Simulation summary

DFT-r2SCAN run on Hf5Au (space group C2/m) finished: ⟨d_NN⟩ (Hf site, 14-fold coordination) = 3.255 Å